Ag$_5$ZrMg$_4$ (P4/mmm); TM; theoretical band gap: 0.00 eV